Calculated properties

TiZrCrMo$_3$ intermetallic (R3m) by GGA-PBEsol -> mean atomic volume 16.3 Å³/atom
V6PtAl (Pm-3) by HSE06 -> theoretical electronic band gap 0.00 eV
NaAg2ScCl6 (R-3), +2% uniaxial strain along [1-100], other dimensions held by HSE06 (remark: doubtful: the cell may not be fully relaxed) -> theoretical smallest direct gap 4.766 eV, elastic strain energy 1.120 meV per atom
Pb$_2$SnS$_2$Te (P$\bar{3}$m1), -1.2% uniaxial strain along [0001] by r²SCAN -> mean atomic volume 28.3 Å³/atom